Relaxed structures from a DFT study of the etch step (*O)3Si(OCH3) + HF(g) + NH3(g) → (*O)2SiF(OCH3) + *OH + NH3(g) (HF breaking the Si-O back bond, with NH3 as the proton's relay) on α-cristobalite SiO2(101) with 4.9 OCH3 per nm²

They can include metastable forms, forms that only their symmetry keeps from distorting, and reference structures, such as a clean host or a free molecule. Many lattices were held, and may come from another functional. Learned potentials proposed many of the starting structures, and made any amorphous part.

A slab (8 C, 1 F, 36 H, 1 N, 64 O and 32 Si atoms), relaxed in r2SCAN+rVV10 with the first 40 atoms held:
142
Lattice="12.8567 0 0 -2.0524 12.6918 0 0 0 25" pbc="T T F"
H 7.08 2.814 6
H 3.353 5.987 6
H -0.375 9.16 6
H 8.755 12.333 6
H 1.73 0.184 6.474
H 10.859 3.357 6.474
H 7.132 6.53 6.474
H 3.405 9.703 6.474
O 5.86 1.102 7.332
O 2.133 4.275 7.332
O 11.262 7.448 7.332
O 7.535 10.621 7.332
Si 6.589 2.542 7.355
Si 2.862 5.715 7.355
Si -0.866 8.888 7.355
Si 8.264 12.061 7.355
Si 2.254 0.295 7.843
O 9.267 0.518 7.774
Si 11.383 3.467 7.843
O 5.539 3.691 7.774
Si 7.656 6.64 7.843
O 1.812 6.864 7.774
Si 3.929 9.813 7.843
O 10.941 10.037 7.774
O 0 2.816 7.898
O 9.129 5.989 7.898
O 5.402 9.162 7.898
O 1.675 12.335 7.898
Si 5.232 0.017 8.345
O 2.383 1.84 8.29
Si 1.505 3.19 8.345
O 11.512 5.013 8.29
Si 10.634 6.363 8.345
O 7.785 8.186 8.29
Si 6.907 9.536 8.345
O 4.058 11.358 8.29
O 7.806 2.577 8.414
O 4.078 5.75 8.414
O 0.351 8.923 8.414
O 9.481 12.096 8.414
Si 9.105 1.722 8.839
Si 5.376 4.891 8.842
Si 1.651 8.065 8.846
Si 10.776 11.237 8.841
O 10.41 2.676 8.868
O 6.681 5.845 8.868
O 2.953 9.022 8.868
O -0.774 12.19 8.87
O 5.274 0.635 9.844
O 1.526 3.803 9.84
O 10.679 7.008 9.828
O 6.947 10.169 9.832
O 8.904 1.127 10.322
O 5.162 4.275 10.317
O 1.466 7.471 10.335
O 10.548 10.627 10.316
Si 4.732 0.354 11.341
Si 1.013 3.542 11.349
O 9.411 5.272 11.284
Si 10.135 6.715 11.32
O 5.643 8.446 11.287
Si 6.394 9.876 11.319
O 1.915 11.621 11.315
O 0.28 2.103 11.403
O 5.345 11.028 11.741
Si 9.542 1.282 11.796
O 3.706 1.518 11.781
O 7.296 3.756 11.805
Si 5.826 4.422 11.783
O -0.028 4.696 11.772
Si 2.087 7.617 11.823
O 9.081 7.856 11.755
O -0.201 10.077 11.817
Si -1.667 10.755 11.79
O 11.013 0.621 11.851
O 3.56 6.964 11.902
O 9.682 2.826 12.25
O 5.969 5.978 12.19
O -1.504 12.304 12.222
Si 12.515 0.956 12.35
Si 8.787 4.176 12.287
Si 5.087 7.325 12.307
O 2.203 9.173 12.261
Si 1.287 10.506 12.29
O 5.937 0.354 12.422
O 2.261 3.611 12.372
O 11.352 6.764 12.382
O 7.61 9.919 12.381
O 8.567 0.502 12.814
Si 3.54 2.742 12.833
O 4.878 3.655 12.839
Si -0.214 5.908 12.833
O 1.109 6.843 12.845
Si 8.898 9.059 12.828
O 10.228 9.993 12.838
Si 5.221 12.226 12.824
O 8.785 4.835 13.762
O 5.208 7.918 13.806
O 1.256 11.146 13.782
O 12.501 1.434 13.903
O 3.235 2.249 14.339
O -0.487 5.389 14.337
O 8.625 8.538 14.33
H 3.963 10.021 14.327
O 5.209 11.698 14.348
H 1.355 0.582 14.741
H 0.613 3.653 14.69
H 9.74 6.816 14.71
H -0.351 10.218 14.732
H 4.301 0.527 14.796
H 7.524 3.478 14.752
H 6.473 6.576 14.77
C 8.43 4.068 14.917
C 0.715 10.426 14.886
C 0.291 0.711 14.954
C 5.567 7.16 14.958
H 1.244 9.478 15.036
C 4.273 10.835 14.987
H 10.164 0.992 15.104
C 4.194 1.557 15.147
H 5.171 2.048 15.13
C 0.495 4.667 15.083
H 1.465 5.176 15.053
C 9.599 7.828 15.098
H 10.562 8.351 15.093
H 10.628 12.421 15.092
H 9.245 3.392 15.189
H 7.036 12.45 15.194
H 4.753 6.488 15.251
H 3.399 11.405 15.308
N 9.535 0.499 15.732
H 8.254 4.759 15.743
H 5.763 7.865 15.768
H 0.83 11.044 15.779
H 0.183 1.296 15.87
H 4.765 10.406 15.862
H 0.152 4.615 16.117
H 9.23 7.775 16.125
H 3.823 1.556 16.173
H 8.296 1.29 16.258
H 10.099 0.073 16.458
F 7.466 1.737 16.566

A slab (8 C, 1 F, 36 H, 1 N, 64 O and 32 Si atoms), relaxed in r2SCAN+rVV10 with the first 40 atoms held:
142
Lattice="12.8567 0 0 -2.0524 12.6918 0 0 0 25" pbc="T T F"
H 7.08 2.814 6
H 3.353 5.987 6
H -0.375 9.16 6
H 8.755 12.333 6
H 1.73 0.184 6.474
H 10.859 3.357 6.474
H 7.132 6.53 6.474
H 3.405 9.703 6.474
O 5.86 1.102 7.332
O 2.133 4.275 7.332
O 11.262 7.448 7.332
O 7.535 10.621 7.332
Si 6.589 2.542 7.355
Si 2.862 5.715 7.355
Si -0.866 8.888 7.355
Si 8.264 12.061 7.355
Si 2.254 0.295 7.843
O 9.267 0.518 7.774
Si 11.383 3.467 7.843
O 5.539 3.691 7.774
Si 7.656 6.64 7.843
O 1.812 6.864 7.774
Si 3.929 9.813 7.843
O 10.941 10.037 7.774
O 0 2.816 7.898
O 9.129 5.989 7.898
O 5.402 9.162 7.898
O 1.675 12.335 7.898
Si 5.232 0.017 8.345
O 2.383 1.84 8.29
Si 1.505 3.19 8.345
O 11.512 5.013 8.29
Si 10.634 6.363 8.345
O 7.785 8.186 8.29
Si 6.907 9.536 8.345
O 4.058 11.358 8.29
O 7.806 2.577 8.414
O 4.078 5.75 8.414
O 0.351 8.923 8.414
O 9.481 12.096 8.414
Si 9.102 1.721 8.837
Si 5.378 4.893 8.837
Si 1.653 8.066 8.846
Si 10.778 11.238 8.834
O 10.409 2.677 8.866
O 6.683 5.847 8.866
O 2.953 9.023 8.867
O -0.779 12.198 8.869
O 5.284 0.649 9.835
O 10.66 7.013 9.826
O 6.964 10.156 9.83
O 1.485 3.755 9.862
O 8.893 1.133 10.314
O 5.182 4.296 10.321
O 1.491 7.465 10.338
O 10.595 10.601 10.308
Si 6.392 10.113 11.348
Si 4.806 0.443 11.366
Si 1.095 3.645 11.421
Si 10.209 6.805 11.356
O 1.893 11.76 11.403
O 9.556 5.345 11.5
O 5.667 8.673 11.52
O 5.483 11.383 11.617
O 11.108 0.663 11.675
O 7.385 3.854 11.723
Si 5.919 4.529 11.74
Si -1.566 10.787 11.749
Si 9.593 1.259 11.754
O 3.815 1.674 11.752
O 0.393 2.233 11.778
O 0.063 4.827 11.8
O 3.651 7.023 11.845
Si 2.181 7.679 11.79
O 9.134 7.941 11.779
O -0.115 10.095 11.815
O 6.081 6.104 12.066
O -1.383 12.358 12.092
O 9.741 2.815 12.196
O 2.32 9.247 12.152
Si 12.541 0.919 12.348
O 2.418 3.816 12.331
Si 8.856 4.159 12.327
O 11.49 6.978 12.328
Si 5.149 7.404 12.347
O 7.717 10.134 12.349
Si 1.373 10.545 12.301
O 5.98 0.445 12.45
O 8.777 0.435 12.843
Si 3.664 2.895 12.798
Si -0.128 6.068 12.825
Si 8.955 9.191 12.78
O 10.305 10.102 12.842
O 5.009 3.801 12.864
O 1.223 6.957 12.879
Si 5.244 12.34 13.053
H 7.772 11.315 13.822
O 8.758 4.629 13.879
O 5.191 7.721 13.938
O 5.189 10.897 13.913
O 1.336 11.025 13.858
O 12.238 0.964 13.972
O 3.31 2.409 14.304
O -0.502 5.564 14.318
O 8.649 8.748 14.317
F 7.183 0.506 14.537
H -0.167 3.525 14.489
H 8.804 12.474 14.478
H 9.431 6.832 14.612
H 1.248 1.554 14.73
H 7.117 3.619 14.687
H 0.095 9.578 14.711
N 8.036 11.807 14.698
H 4.045 0.519 14.774
H 8.667 2.771 14.837
H 1.255 4.543 14.839
H 6.568 6.404 14.774
H -1.159 12.509 14.848
C 0.459 0.821 14.915
H 5.237 1.824 14.903
C 8.191 3.757 14.858
C 0.166 4.468 14.935
H 4.868 5.877 14.87
C 5.536 6.746 14.913
H 10.57 8.166 14.923
H 1.843 9.32 14.943
C 1.056 10.08 14.885
C 9.525 7.847 15.008
H 7.204 12.329 14.993
C 4.187 1.565 15.062
C 4.726 10.717 15.233
H 4.587 9.643 15.382
H 8.318 11.106 15.379
H 3.778 11.237 15.406
H 8.345 4.214 15.838
H 1.009 10.619 15.834
H 0.047 0.981 15.914
H 5.446 7.213 15.897
H -0.098 4.468 15.995
H 5.44 11.089 15.984
H 3.937 1.694 16.118
H 9.234 7.847 16.061

A slab (8 C, 1 F, 36 H, 1 N, 64 O and 32 Si atoms), relaxed in r2SCAN+rVV10 with the first 40 atoms held:
142
Lattice="12.8567 0 0 -2.0524 12.6918 0 0 0 25" pbc="T T F"
H 7.08 2.814 6
H 3.353 5.987 6
H -0.375 9.16 6
H 8.755 12.333 6
H 1.73 0.184 6.474
H 10.859 3.357 6.474
H 7.132 6.53 6.474
H 3.405 9.703 6.474
O 5.86 1.102 7.332
O 2.133 4.275 7.332
O 11.262 7.448 7.332
O 7.535 10.621 7.332
Si 6.589 2.542 7.355
Si 2.862 5.715 7.355
Si -0.866 8.888 7.355
Si 8.264 12.061 7.355
Si 2.254 0.295 7.843
O 9.267 0.518 7.774
Si 11.383 3.467 7.843
O 5.539 3.691 7.774
Si 7.656 6.64 7.843
O 1.812 6.864 7.774
Si 3.929 9.813 7.843
O 10.941 10.037 7.774
O 0 2.816 7.898
O 9.129 5.989 7.898
O 5.402 9.162 7.898
O 1.675 12.335 7.898
Si 5.232 0.017 8.345
O 2.383 1.84 8.29
Si 1.505 3.19 8.345
O 11.512 5.013 8.29
Si 10.634 6.363 8.345
O 7.785 8.186 8.29
Si 6.907 9.536 8.345
O 4.058 11.358 8.29
O 7.806 2.577 8.414
O 4.078 5.75 8.414
O 0.351 8.923 8.414
O 9.481 12.096 8.414
Si 9.102 1.719 8.844
Si 5.379 4.894 8.836
Si 1.653 8.066 8.847
Si 10.779 11.239 8.832
O 10.408 2.677 8.867
O 6.683 5.847 8.866
O 2.952 9.024 8.866
O -0.779 12.199 8.868
O 5.279 0.663 9.826
O 10.647 7.011 9.83
O 6.942 10.178 9.815
O 1.493 3.765 9.859
O 8.922 1.132 10.332
O 5.189 4.298 10.321
O 1.493 7.465 10.339
O 10.6 10.594 10.302
Si 6.393 10.123 11.34
Si 4.813 0.452 11.36
Si 1.117 3.655 11.421
Si 10.223 6.801 11.369
O 1.912 11.763 11.401
O 9.596 5.328 11.522
O 5.677 8.677 11.516
O 5.461 11.374 11.626
O 11.14 0.675 11.73
O 7.403 3.868 11.714
Si 5.934 4.538 11.735
Si -1.544 10.784 11.734
Si 9.618 1.243 11.778
O 3.817 1.676 11.76
O 0.426 2.237 11.77
O 0.079 4.827 11.81
O 3.662 7.019 11.832
Si 2.194 7.679 11.787
O 9.145 7.921 11.826
O -0.094 10.089 11.795
O 6.093 6.111 12.063
O 2.337 9.247 12.148
O -1.347 12.356 12.062
O 9.721 2.792 12.251
O 2.442 3.833 12.327
Si 8.864 4.158 12.346
O 11.518 6.989 12.319
Si 5.156 7.41 12.34
O 7.74 10.153 12.282
Si 1.389 10.544 12.292
O 6.005 0.47 12.42
Si 12.596 0.921 12.361
Si 3.683 2.907 12.798
Si -0.11 6.074 12.828
Si 8.956 9.226 12.754
O 10.327 10.107 12.83
O 8.823 0.361 12.86
O 5.034 3.804 12.861
O 1.244 6.958 12.884
Si 5.229 12.328 13.06
O 1.341 11.028 13.847
O 8.755 4.644 13.892
O 5.189 7.728 13.931
O 5.145 10.899 13.927
O 12.366 0.96 13.995
H 7.609 12.191 13.966
O 3.333 2.436 14.309
O -0.495 5.58 14.321
O 8.615 8.866 14.315
F 7.161 0.536 14.5
H -0.255 3.529 14.517
H 9.373 6.946 14.631
H 9.114 12.314 14.646
H 7.161 3.54 14.672
H 0.082 9.617 14.734
H -0.861 12.624 14.697
H 4.038 0.527 14.751
H 1.288 1.7 14.818
H 1.221 4.484 14.825
H 4.666 5.923 14.85
H 6.41 6.276 14.784
H 8.285 10.815 14.751
N 8.203 11.843 14.771
C 0.618 0.843 14.904
H 5.243 1.816 14.922
H 8.765 2.827 14.924
C 8.211 3.771 14.883
C 0.131 4.462 14.942
C 5.416 6.72 14.908
H 1.827 9.304 14.915
C 1.062 10.087 14.881
C 9.447 7.955 15.048
H 10.494 8.275 15.026
C 4.188 1.567 15.061
C 4.733 10.747 15.265
H 4.62 9.675 15.448
H 3.78 11.252 15.458
H 7.755 12.147 15.631
H 8.283 4.278 15.848
H 1.061 10.625 15.832
H 0.21 0.8 15.917
H 5.357 7.191 15.892
H -0.111 4.491 16.006
H 5.465 11.155 15.978
H 3.924 1.676 16.116
H 9.094 7.941 16.08

A slab (8 C, 1 F, 36 H, 1 N, 64 O and 32 Si atoms), relaxed in r2SCAN+rVV10 with the first 40 atoms held:
142
Lattice="12.8567 0 0 -2.0524 12.6918 0 0 0 25" pbc="T T F"
H 7.08 2.814 6
H 3.353 5.987 6
H -0.375 9.16 6
H 8.755 12.333 6
H 1.73 0.184 6.474
H 10.859 3.357 6.474
H 7.132 6.53 6.474
H 3.405 9.703 6.474
O 5.86 1.102 7.332
O 2.133 4.275 7.332
O 11.262 7.448 7.332
O 7.535 10.621 7.332
Si 6.589 2.542 7.355
Si 2.862 5.715 7.355
Si -0.866 8.888 7.355
Si 8.264 12.061 7.355
Si 2.254 0.295 7.843
O 9.267 0.518 7.774
Si 11.383 3.467 7.843
O 5.539 3.691 7.774
Si 7.656 6.64 7.843
O 1.812 6.864 7.774
Si 3.929 9.813 7.843
O 10.941 10.037 7.774
O 0 2.816 7.898
O 9.129 5.989 7.898
O 5.402 9.162 7.898
O 1.675 12.335 7.898
Si 5.232 0.017 8.345
O 2.383 1.84 8.29
Si 1.505 3.19 8.345
O 11.512 5.013 8.29
Si 10.634 6.363 8.345
O 7.785 8.186 8.29
Si 6.907 9.536 8.345
O 4.058 11.358 8.29
O 7.806 2.577 8.414
O 4.078 5.75 8.414
O 0.351 8.923 8.414
O 9.481 12.096 8.414
Si 9.104 1.715 8.847
Si 5.377 4.891 8.843
Si 1.649 8.06 8.846
Si 10.772 11.238 8.835
O 10.406 2.675 8.86
O 6.678 5.85 8.866
O 2.949 9.023 8.87
O -0.774 12.186 8.87
O 1.553 3.862 9.815
O 10.715 7.046 9.806
O 6.927 10.177 9.838
O 5.247 0.588 9.867
O 8.931 1.103 10.327
O 5.202 4.272 10.324
O 1.478 7.405 10.313
O 10.504 10.63 10.305
O 9.359 5.383 11.241
Si 1.113 3.589 11.339
Si 10.168 6.768 11.293
Si 4.716 0.375 11.38
O 0.547 2.088 11.41
O 5.65 8.538 11.392
Si 6.438 9.949 11.36
O 1.861 11.664 11.467
O 11.21 0.706 11.642
Si 9.718 1.339 11.722
O 9.155 7.935 11.737
O -0.197 10.016 11.668
Si -1.626 10.75 11.734
O 3.744 1.603 11.772
O 7.368 3.785 11.804
Si 5.902 4.456 11.772
O -0.023 4.639 11.798
Si 2.097 7.571 11.797
O 3.594 6.971 11.887
O 5.496 11.154 11.852
O 9.869 2.936 11.975
O 6.027 6.025 12.136
Si 8.885 4.185 12.205
O 2.134 9.12 12.213
O -1.378 12.287 12.161
Si 12.667 0.954 12.276
O 2.377 3.771 12.333
O 11.391 6.767 12.348
Si 5.109 7.345 12.326
Si 1.235 10.45 12.318
O 7.684 9.971 12.389
O 5.921 0.362 12.47
Si 3.606 2.838 12.811
Si -0.204 5.884 12.819
O 1.15 6.77 12.835
Si 8.965 9.109 12.822
O 8.905 0.671 12.922
O 4.97 3.705 12.86
O 10.283 10.06 12.856
Si 4.69 11.803 13.086
H 9.446 0.163 13.614
O 3.677 10.656 13.621
O 8.985 4.708 13.739
O 12.554 1.364 13.846
O 0.941 10.934 13.848
O 5.215 7.826 13.871
O 3.249 2.341 14.311
O -0.529 5.41 14.332
O 8.688 8.584 14.328
H 9.168 11.664 14.427
H 1.256 0.138 14.516
F 5.399 12.187 14.459
H 0.467 3.605 14.604
H 0.41 9.032 14.558
H 3.901 0.399 14.679
H 10.21 3.329 14.703
H 9.695 6.792 14.67
H -0.837 10.292 14.711
N 8.242 11.948 14.732
C 9.247 3.833 14.834
C 0.239 10.097 14.762
C 0.511 0.843 14.895
H 5.126 1.67 14.945
H 8.459 3.079 14.933
H 6.434 6.457 14.854
C 5.444 6.916 14.943
H 2.959 9.281 14.933
H 7.715 11.099 14.912
C 4.064 1.421 15.037
H 4.685 6.125 14.966
H 10.633 8.263 15.027
C 3.555 10.196 14.953
C 0.383 4.594 15.064
H 1.378 5.051 15.108
C 9.637 7.809 15.065
H 1.035 1.665 15.386
H 4.533 9.963 15.381
H 12.73 0.337 15.627
H 3.05 10.941 15.579
H 8.344 12.441 15.613
H 9.282 4.441 15.741
H 0.595 10.32 15.771
H 5.393 7.483 15.875
H 3.776 1.481 16.09
H -0.008 4.485 16.077
H 9.3 7.78 16.103

A slab (8 C, 1 F, 36 H, 1 N, 64 O and 32 Si atoms), relaxed in r2SCAN+rVV10 with the first 40 atoms held:
142
Lattice="12.8567 0 0 -2.0524 12.6918 0 0 0 25" pbc="T T F"
H 7.08 2.814 6
H 3.353 5.987 6
H -0.375 9.16 6
H 8.755 12.333 6
H 1.73 0.184 6.474
H 10.859 3.357 6.474
H 7.132 6.53 6.474
H 3.405 9.703 6.474
O 5.86 1.102 7.332
O 2.133 4.275 7.332
O 11.262 7.448 7.332
O 7.535 10.621 7.332
Si 6.589 2.542 7.355
Si 2.862 5.715 7.355
Si -0.866 8.888 7.355
Si 8.264 12.061 7.355
Si 2.254 0.295 7.843
O 9.267 0.518 7.774
Si 11.383 3.467 7.843
O 5.539 3.691 7.774
Si 7.656 6.64 7.843
O 1.812 6.864 7.774
Si 3.929 9.813 7.843
O 10.941 10.037 7.774
O 0 2.816 7.898
O 9.129 5.989 7.898
O 5.402 9.162 7.898
O 1.675 12.335 7.898
Si 5.232 0.017 8.345
O 2.383 1.84 8.29
Si 1.505 3.19 8.345
O 11.512 5.013 8.29
Si 10.634 6.363 8.345
O 7.785 8.186 8.29
Si 6.907 9.536 8.345
O 4.058 11.358 8.29
O 7.806 2.577 8.414
O 4.078 5.75 8.414
O 0.351 8.923 8.414
O 9.481 12.096 8.414
Si 9.102 1.719 8.843
Si 5.379 4.893 8.843
Si 1.649 8.064 8.843
Si 10.78 11.238 8.848
O 10.41 2.669 8.869
O 6.681 5.85 8.867
O 2.952 9.021 8.868
O -0.774 12.195 8.867
O 5.245 0.652 9.835
O 1.538 3.813 9.84
O 10.667 7.006 9.826
O 6.947 10.176 9.826
O 8.864 1.128 10.324
O 5.2 4.289 10.33
O 1.449 7.441 10.317
O 10.594 10.648 10.339
Si 4.695 0.381 11.329
O 0.262 2.095 11.33
Si 0.992 3.537 11.334
O 9.358 5.271 11.26
Si 10.099 6.71 11.307
O 5.59 8.472 11.26
Si 6.367 9.888 11.303
O 1.875 11.651 11.322
O 9.055 7.861 11.734
O 5.335 11.057 11.711
O 10.965 0.594 11.823
Si 9.497 1.267 11.802
O 3.668 1.546 11.773
Si 5.814 4.471 11.813
O -0.051 4.691 11.759
Si 2.065 7.603 11.801
Si -1.675 10.793 11.84
O 7.275 3.795 11.944
O 3.534 6.938 11.894
O -0.197 10.149 11.946
O 9.654 2.814 12.245
O 5.954 6.029 12.212
O 2.21 9.165 12.188
Si 12.452 1.005 12.312
Si 8.805 4.188 12.325
Si 5.045 7.363 12.298
Si 1.333 10.513 12.33
O -1.568 12.344 12.291
O 5.923 0.42 12.38
O 2.206 3.586 12.403
O 11.316 6.75 12.37
O 7.571 9.908 12.377
O 8.53 0.49 12.836
Si 3.526 2.758 12.841
O 4.824 3.72 12.843
Si -0.243 5.906 12.816
O 1.077 6.849 12.83
Si 8.872 9.058 12.814
O 10.191 9.999 12.837
Si 5.16 12.236 12.804
O 12.426 1.664 13.791
O 8.946 4.866 13.782
O 5.14 8 13.783
O 1.486 11.083 13.838
H 2.183 0.598 14.126
H 6.528 2.291 14.308
O -0.528 5.399 14.324
O 8.582 8.522 14.309
O 4.849 11.687 14.29
O 3.442 2.258 14.374
H 10.721 0.867 14.713
H 0.569 3.682 14.731
H 9.984 7.025 14.7
H 6.284 10.212 14.667
H 2.752 9.746 14.806
C 11.786 1.031 14.902
C 2.573 1.26 14.903
H 9.476 3.15 14.864
H 6.403 6.762 14.877
C 9.191 4.192 15.017
C 5.425 7.246 14.959
C 1.805 10.27 14.964
H 12.266 0.073 15.133
H 6.069 0.949 15.089
C 0.441 4.701 15.105
H 1.407 5.218 15.089
H 4.654 6.487 15.138
C 9.582 7.939 15.144
C 5.832 11.084 15.146
N 6.476 1.872 15.234
H 1.011 9.54 15.16
H 10.399 8.648 15.317
H 1.739 1.738 15.422
H 6.597 11.817 15.414
H 10.002 4.71 15.532
H 3.145 0.654 15.611
H 8.288 4.219 15.634
H 5.789 2.419 15.742
H 11.876 1.695 15.763
H 5.442 7.942 15.8
H 1.903 10.927 15.83
H 7.826 1.617 15.888
H 0.074 4.666 16.133
H 9.112 7.698 16.099
H 5.315 10.767 16.054
F 8.714 1.381 16.294

A slab (8 C, 1 F, 36 H, 1 N, 64 O and 32 Si atoms), relaxed in r2SCAN+rVV10 with the first 40 atoms held:
142
Lattice="12.8567 0 0 -2.0524 12.6918 0 0 0 25" pbc="T T F"
H 7.08 2.814 6
H 3.353 5.987 6
H -0.375 9.16 6
H 8.755 12.333 6
H 1.73 0.184 6.474
H 10.859 3.357 6.474
H 7.132 6.53 6.474
H 3.405 9.703 6.474
O 5.86 1.102 7.332
O 2.133 4.275 7.332
O 11.262 7.448 7.332
O 7.535 10.621 7.332
Si 6.589 2.542 7.355
Si 2.862 5.715 7.355
Si -0.866 8.888 7.355
Si 8.264 12.061 7.355
Si 2.254 0.295 7.843
O 9.267 0.518 7.774
Si 11.383 3.467 7.843
O 5.539 3.691 7.774
Si 7.656 6.64 7.843
O 1.812 6.864 7.774
Si 3.929 9.813 7.843
O 10.941 10.037 7.774
O 0 2.816 7.898
O 9.129 5.989 7.898
O 5.402 9.162 7.898
O 1.675 12.335 7.898
Si 5.232 0.017 8.345
O 2.383 1.84 8.29
Si 1.505 3.19 8.345
O 11.512 5.013 8.29
Si 10.634 6.363 8.345
O 7.785 8.186 8.29
Si 6.907 9.536 8.345
O 4.058 11.358 8.29
O 7.806 2.577 8.414
O 4.078 5.75 8.414
O 0.351 8.923 8.414
O 9.481 12.096 8.414
Si 9.101 1.719 8.844
Si 5.378 4.894 8.837
Si 1.651 8.065 8.841
Si 10.78 11.238 8.849
O 10.409 2.671 8.869
O 6.682 5.848 8.868
O 2.953 9.021 8.867
O -0.774 12.195 8.867
O 5.258 0.653 9.834
O 1.544 3.806 9.844
O 10.653 6.975 9.842
O 6.952 10.188 9.821
O 8.868 1.124 10.324
O 5.178 4.288 10.317
O 1.457 7.443 10.315
O 10.602 10.646 10.34
Si 4.718 0.383 11.331
O 0.25 2.105 11.34
Si 1 3.536 11.341
Si 10.127 6.708 11.345
O 5.637 8.47 11.262
Si 6.387 9.9 11.303
O 1.896 11.656 11.325
O 9.403 5.264 11.39
O 5.337 11.047 11.721
O 10.976 0.574 11.809
Si 9.507 1.243 11.802
O 3.69 1.551 11.768
Si 5.82 4.468 11.785
O -0.025 4.708 11.766
Si 2.106 7.613 11.785
O 9.081 7.86 11.767
Si -1.652 10.795 11.836
O 7.277 3.778 11.862
O 3.574 6.946 11.855
O -0.173 10.153 11.93
O 5.992 6.021 12.186
O 2.246 9.174 12.169
Si 12.455 0.997 12.312
O 9.661 2.788 12.259
Si 5.083 7.354 12.284
Si 1.355 10.512 12.329
O -1.545 12.348 12.281
O 5.946 0.427 12.382
O 2.208 3.566 12.419
Si 8.778 4.137 12.365
O 11.369 6.783 12.379
O 7.604 9.936 12.363
O 8.545 0.465 12.838
Si 3.546 2.758 12.839
O 4.826 3.743 12.827
Si -0.19 5.932 12.817
O 1.137 6.857 12.83
Si 8.891 9.079 12.822
O 10.221 10.005 12.842
Si 5.167 12.221 12.824
O 12.411 1.639 13.798
O 5.165 7.965 13.78
O 1.492 11.069 13.84
O 8.715 4.662 13.895
H 6.682 2.115 13.959
H 2.233 0.588 14.126
O -0.463 5.437 14.331
O 8.58 8.563 14.32
O 4.848 11.67 14.299
O 3.497 2.244 14.372
H 10.723 0.822 14.734
H 0.496 3.643 14.746
H 9.769 6.89 14.682
H 2.774 9.671 14.705
H 6.228 10.139 14.651
H 6.394 6.643 14.818
C 11.794 0.97 14.902
C 2.587 1.276 14.896
N 6.682 2.366 14.944
C 5.46 7.201 14.947
H 9.534 3.052 14.959
H 6.8 3.376 14.963
C 9.451 4.139 15.013
H 10.443 4.591 15.044
H 1.484 5.108 15.013
C 1.924 10.31 14.966
H 12.272 0 15.085
C 0.479 4.68 15.092
C 9.537 7.866 15.116
C 5.795 11.01 15.149
H 4.644 6.505 15.173
H 10.462 8.444 15.212
H 1.732 1.782 15.35
H 5.734 2.176 15.261
H 1.105 9.693 15.349
H 6.573 11.713 15.454
H 3.115 0.696 15.655
H 7.796 1.659 15.682
H 2.242 11.014 15.737
H 11.917 1.601 15.784
H 5.576 7.899 15.777
H 8.899 4.397 15.919
H 5.251 10.681 16.037
F 8.583 1.234 16.147
H 0.16 4.712 16.136
H 9.101 7.722 16.107
